Simulation summary

## monoclinic HfO2 in P2_1/c, Hf-site Ba complexed with Li in an interstitial position, charge -1, atom: Ba with 8 O at 2.37 to 3.28 Å, part of the defect
r2SCAN ΔSCF results
remark: such values missed their lab check, which had only other elements
core-level Ba 3d binding-energy shift (relative to Ba on Hf's site at charge -2): 0.37 eV
initial-state part of the Ba 3d shift (relative to Ba on Hf's site at charge -2): 0.36 eV
final-state (screening) part of the Ba 3d shift (relative to Ba on Hf's site at charge -2): 0.01 eV